DFT results

- ScInTe₃ in Cmc2₁, #36: r2SCAN+rVV10 with the gap of HSE06, with independent particles maximum principal index of refraction at λ = 1550 nm 3.33